Calculated properties

PBEsol ΔSCF on r²SCAN+rVV10 geometries predicts that a surface Ir atom (bonded to H and 9 Ir, and to C of the adsorbate; level with the adsorbate-free surface's top heavy atom) beside reacted BMe3 (split into C2H6B (on Ir) and CH3 (on Ir)) on clean Ir(111) surface (coverage 0.98 per nm²) (remark: its lab check passed, but had no case like this; other products may be lower) has a BE(Ir 4f7/2) relative to the Fermi edge with single-line experimental calibration of 60.66 eV and a XPS chemical shift of Ir 4f7/2 from the substrate component of -0.15 eV.